According to HSE06-D3(BJ)//r2SCAN+rVV10, the reaction O-HfCl3* + glycol → O-HfCl2(OCH2CH2OH)* + HCl (co-reactant's ligand exchange; following O-H* + HfCl4 → O-HfCl3* + HCl; the grafted Hf is bonded to one O and one OH of the surface) on α-cristobalite SiO₂(101) terminated by 4.9 non-geminal single silanol groups per nm² (1.63 nm² cell) (remark: not checked against measurements) has an energy of adsorption before reaction, with negative values for bound states of -1.49 eV, an E(separated products) − E(separated reactants) of -0.32 eV, a ΔE_rxn from the separated reactants to the separated products, at the most favourable site found of -0.56 eV, a reaction energy from separated reactants to adsorbed products, before desorption of -0.78 eV and a desorption energy of the volatile product of 0.46 eV.

According to r2SCAN+rVV10, the etch step (*Ge)2SiCl2 + HCl(g) → (*Ge)SiCl3 + *GeH (HCl breaking the Si-Ge back bond; once the site has reacted with 1 Cl2; Ge in place of two of the site's Si neighbours) on silicon (100)-(2×1) with a single chlorine on each dimer atom (1.18 nm² cell) (remark: not checked against measurements; includes the strain of a crowded layer) has an energy of adsorption before the reaction step (negative if bound) of -0.18 eV, a reaction energy ΔEr from the isolated reactants to the product of -0.08 eV and a reaction energy from the separated reactants to the product, at the best site found of -1.03 eV.